crystal, space group, system, theory, remark, result
BN, F-43m, "recoiling B atom, bonded to 4 N, 184-atom cell at 0 K, kicked about 3° off [-1-1-1], 68° from pointing at a bonded neighbour, on a line that passes 0.2 Å from the N atom 4.7 Å ahead, one trajectory after a recoil of 61.6 eV", r2SCAN molecular dynamics, -, E_pot(t = 258.78 fs) − E_pot(perfect crystal) 23.29 eV
Sb2Te3, -, "Te recoil, tetradymite structure, 6-fold coordinated by Sb, 140-atom supercell at 0 K, r2SCAN+rVV10 lattice constants, recoil ~3° from [11-20] and 45° from a bond direction, impact parameter 0.2 Å with the Te atom 4.3 Å ahead, single trajectory at 22.6 eV recoil energy", r2SCAN molecular dynamics, -, E_pot(t = 6.85 fs) − E_pot(perfect crystal) 0.34 eV; E_pot(t = 10.74 fs) − E_pot(perfect crystal) 0.85 eV; E_pot(t = 16.67 fs) − E_pot(perfect crystal) 2.12 eV; E_pot(t = 24.96 fs) − E_pot(perfect crystal) 4.67 eV; E_pot(t = 36.4 fs) − E_pot(perfect crystal) 8.13 eV; E_pot(t = 55.67 fs) − E_pot(perfect crystal) 10.61 eV
GaSb, F-43m, "Sb recoil, PKA coordinated by 4 Ga, 144-atom supercell, 0 K, recoil direction [0.32 -0.48 1], 26° from the direction to a bonded neighbor, impact parameter 1.2 Å with the Ga atom 2.4 Å ahead, single trajectory, PKA energy 11.9 eV", PBEsol on r2SCAN geometries, not checked against measurements, trajectory's peak potential energy above that of the defect-free crystal 8.07 eV
GaN, P6_3mc, "Ga recoil, wurtzite, PKA bonded to 4 N, 192-atom supercell at 0 K, recoil along [-0.52 1 -0.48 0.13], 41° from the nearest bond direction, impact parameter 0.5 Å to the Ga atom 3.2 Å ahead, single trajectory at 46.9 eV recoil energy", r²SCAN, not checked against measurements, trajectory's peak potential energy above that of the defect-free crystal 37.03 eV
InP, F-43m, "recoiling In atom, bonded to 4 P, 144-atom cell at 0 K, kicked about 3° off [111], 3° from pointing at a bonded neighbour, on a line that passes 0.1 Å from the P atom 2.5 Å ahead, one trajectory after a recoil of 11.9 eV", r2SCAN molecular dynamics, -, E_pot(t = 73.28 fs) − E_pot(perfect crystal) 8.69 eV; E_pot(t = 114.93 fs) − E_pot(perfect crystal) 8.84 eV; E_pot(t = 167.11 fs) − E_pot(perfect crystal) 9.66 eV; E_pot(t = 250.59 fs) − E_pot(perfect crystal) 9.91 eV; E_pot(t = 375.81 fs) − E_pot(perfect crystal) 9.65 eV; E_pot(t = 558.42 fs) − E_pot(perfect crystal) 9.65 eV
InGaAs2, -, "recoiling Ga atom, CuAu-ordered zinc blende structure, bonded to 4 As, 144-atom cell at 0 K, kicked about 3° off [111], 5° from pointing at a bonded neighbour, on a line that passes 0.2 Å from the As atom 2.5 Å ahead, one trajectory after a recoil of 13.1 eV", r2SCAN molecular dynamics, -, E_pot(t = 6.78 fs) − E_pot(perfect crystal) 1.06 eV; E_pot(t = 8.73 fs) − E_pot(perfect crystal) 1.95 eV; E_pot(t = 12.93 fs) − E_pot(perfect crystal) 4.90 eV; E_pot(t = 18.32 fs) − E_pot(perfect crystal) 7.72 eV; E_pot(t = 27.07 fs) − E_pot(perfect crystal) 3.59 eV; E_pot(t = 38.35 fs) − E_pot(perfect crystal) 2.52 eV
Si2N2O, -, "Si recoil, sinoite-type lattice with c < b < a, bonded to 3 N, 1 O, 200-atom cell at 0 K, recoil direction about 3° from [001] and 12° from a bond to a neighbour, its line 0.2 Å off the Si atom 4.8 Å ahead, one trajectory, recoil energy 22.6 eV", PBEsol on r2SCAN geometries, not checked against measurements, trajectory's peak potential energy above that of the defect-free crystal 15.20 eV
HfO2, -, "recoiling Hf atom, monoclinic baddeleyite structure, axes a < b < c, β = 99°, bonded to 7 O, 192-atom cell at 0 K, kicked about 3° off [001], 31° from pointing at a bonded neighbour, on a line that passes 1.1 Å from the O atom 1.8 Å ahead, one trajectory after a recoil of 39.1 eV", r²SCAN, not checked against measurements, trajectory's peak potential energy above that of the defect-free crystal 27.83 eV
SiO2, -, "Si recoil, low-quartz structure, supercell of 180 atoms at 0 K, struck atom bound to 4 O and launched with 35.7 eV along [0.27 -1 0.73 -0.64], 49° from the vector to a bonded atom, O at forward distance 3.3 Å and lateral offset 1.2 Å, one simulation", PBEsol on r2SCAN geometries, not checked against measurements, trajectory's peak potential energy above that of the defect-free crystal 27.14 eV
GaP, F-43m, "recoiling Ga atom, bonded to 4 P, 144-atom cell at 0 K, kicked about 3° off [100], 53° from pointing at a bonded neighbour, on a line that passes 1.8 Å from the P atom 4.2 Å ahead, one trajectory after a recoil of 18.8 eV", RPBE on r2SCAN geometries, not checked against measurements, trajectory's peak potential energy above that of the defect-free crystal 12.71 eV
WSe2, -, "Se recoil, 2H, bonded to 3 W, 150 atoms at 0 K, r2SCAN+rVV10 lattice, kick [0.8 -1 0.2 -0.14], 60° off bond, 1.5 Å impact parameter with the Se atom 3.0 Å ahead, one run after a 15.7 eV kick", r2SCAN molecular dynamics, "may be off, as a trajectory didn't conserve energy well", E_pot(t = 62.92 fs) − E_pot(perfect crystal) 9.02 eV; E_pot(t = 91.9 fs) − E_pot(perfect crystal) 11.97 eV; E_pot(t = 141.38 fs) − E_pot(perfect crystal) 11.52 eV; E_pot(t = 209.96 fs) − E_pot(perfect crystal) 10.53 eV; E_pot(t = 314.96 fs) − E_pot(perfect crystal) 11.01 eV; E_pot(t = 464.96 fs) − E_pot(perfect crystal) 10.15 eV
MgO, Fm-3m, "Mg recoil, 74 eV PKA bonded to 6 O, 184-atom supercell, 0 K, recoil along [-1 -0.88 -0.23], 42° from the direction to a bonded neighbor, impact parameter 0.6 Å relative to the Mg atom 2.9 Å ahead, single trajectory", RPBE on r2SCAN geometries, not checked against measurements, trajectory's peak potential energy above that of the defect-free crystal 47.66 eV
InGaZnO4, -, "O recoil, layered, Ga/Zn-ordered, axes b < a < c, PKA bonded to 1 Ga and 3 In, 182-atom supercell, 0 K, recoil ~3° off [100], 62° from the closest bond direction, impact parameter 0.9 Å to the In atom 3.9 Å ahead, single trajectory, recoil energy 14.3 eV", r2SCAN molecular dynamics, "may be off, as a trajectory didn't conserve energy well; may depend on the k-points and the cell's size", E_pot(t = 313.16 fs) − E_pot(perfect crystal) 9.02 eV